Simulation summary

Task: estimate the r2SCAN result for a neutral O monovacancy (site 3 of 4) in MgV<sub>3</sub>O<sub>4</sub>F<sub>4</sub> [Pm] (calculated in a cell of 24 atoms).
Answer: onset of strong absorption (10 per μm) 0.802 eV, reflectance at 589 nm 6.332 %, refractive index at 589 nm 1.577, extinction coefficient at 589 nm 0.305, refractive index at 193 nm 1.897 and extinction coefficient at 193 nm 0.569

Q: What does r2SCAN give for a neutral Pt-on-V antisite (site 1 of 4) in V15Pt [Pm-3m] (32-atom cell)?
A: The density of states within about 0.4 eV of the Fermi level is 1.174 states/eV per atom.

Task: estimate the vdW-DF2 result for PdCo<sub>2</sub>RhO<sub>6</sub> [R3].
Answer: density of states within about 0.4 eV of the Fermi level 0.467 states/eV per atom, spin polarisation near the Fermi level 33.37 % and largest spin moment on one atom 0.367 μB

Task: estimate the PBEsol result for MoPt<sub>2</sub> [C2/m].
Answer: density of states within about 0.4 eV of the Fermi level 0.590 states/eV per atom

Q: What does PBEsol give for Mg6PtGa2 [P31m]?
A: The lattice constant a is 7.755 Å and the lattice constant c is 3.273 Å.

Q: What does r2SCAN+D3(BJ) give for Sb replacing Se (site 1 of 4) in In<sub>3</sub>Ga<sub>3</sub>S<sub>2</sub>Se<sub>4</sub> [P3m1] (sublattice concentration 1/12)?
A: The lattice constant a is 3.812 Å, the lattice constant c is 24.91 Å, the mean distance from the doped site to its 3 nearest neighbours is 2.807 Å and the change in volume per atom is 0.950 %.

Q: What does r2SCAN+rVV10 give for an isolated sheet of WSnS<sub>2</sub>Se<sub>2</sub> [Cm] (thickness of 2 layers) (remark: doubtful)?
A: The work function is 5.89 eV.

Task: estimate the r2SCAN result for the (110) surface plane of Sc<sub>3</sub>Rh<sub>2</sub>Ag [P4/mmm] (film thickness 6.8 Å).
Answer: density of states within about 0.2 eV of the Fermi level 0.647 states/eV per atom

Q: What does PBEsol give for the neutral Cu interstitial in Ni<sub>5</sub>O<sub>8</sub> [R-3m] (calculated in a cell of 26 atoms) (remark: doubtful: a reported test of magnetic order or of stability may not show what is said of it)?
A: The net spin moment of the cell is 0.613 μB.

Q: What does PET-OMat-S+D3(BJ) (machine-learned potential) give for Cs2NaLiTeSe [I212121]?
A: The bulk modulus is 18 GPa.

Q: What does SevenNet-0 (machine-learned potential) give for a neutral Rh vacancy in Ta5NbRh2 [P-4m2] (32-atom cell, from the pure elements)?
A: The defect formation energy is 3.69 eV.

Q: What does HSEsol give for a (100) surface slab of BaGaAlTe<sub>4</sub> (~8 Å thick, indexed on the ordered crystal's axes, outermost Te replaced by Se)?
A: The calculated band gap is 2.75 eV.

Q: What does HSE06 give for a (001) film of ScIrAl2 (about 14 Å thick (on the ordered crystal's own axes), with Si for the outermost Al)?
A: The density of states within about 0.2 eV of the Fermi level is 0.358 states/eV per atom.

Q: What does SG4 give for the (110) surface of Ta3In [P4/mmm] (7.2 Å film)?
A: The density of states within about 0.2 eV of the Fermi level is 0.950 states/eV per atom.

Q: What does PBEsol give for a neutral N vacancy (site 6 of 6) in Cr3NbTi2N6 [P3m1] (48-atom cell, from the pure elements)?
A: The defect formation energy is 2.15 eV.

Q: What does PBEsol+DMFT give for Y substituting for Ca in CaTi2O4 [Cmcm] (1 in 6)?
A: The largest lasting moment of a d shell in the paramagnet is 0.314 μB and the largest instantaneous moment of a d shell is 1.380 μB.

Task: estimate the BEEF-vdW result for Ni replacing Pt in PtPd<sub>2</sub>Ge<sub>4</sub> [R-3m] (sublattice concentration 1/4).
Answer: density of states within about 0.4 eV of the Fermi level 0.384 states/eV per atom

Q: What does LC-ωPBE give for Ni replacing Zn in chalcopyrite zinc germanium arsenide [I-42d] (6.25% Ni substitution)?
A: The largest spin moment on one atom is 1.267 μB.

Q: What does r2SCAN+D3(BJ) give for the (100) surface plane of Ga<sub>3</sub>N<sub>2</sub>P [Imm2] (film thickness 6.8 Å)?
A: The surface energy is 1.30 J/m².

Q: What does OFR2 give for Co4Sb4Te3S [P1] (remark: doubtful: it includes the strain energy of another functional's geometry)?
A: The energy of formation is -0.28 eV per atom.

Task: estimate the HSEsol result for a neutral Zn interstitial in La<sub>2</sub>Pd<sub>5</sub>Zn<sub>2</sub> [P4/mmm] (calculated in a cell of 36 atoms).
Answer: density of states within about 0.4 eV of the Fermi level 0.348 states/eV per atom

Task: estimate the EV93 result for the (001) surface of NiCuAl [Cmcm] (9.5 Å film).
Answer: work function 4.23 eV

Task: estimate the SevenNet-l3i5 (machine-learned potential) result for the (100) surface plane of KNaNbOF<sub>5</sub> [P4/nmm] (film thickness 6.0 Å).
Answer: surface energy 0.24 J/m²

Task: estimate the r2SCAN result for W<sub>2</sub>Rh<sub>3</sub>Co<sub>3</sub> [P-6m2].
Answer: lattice constant a 5.315 Å and lattice constant c 4.250 Å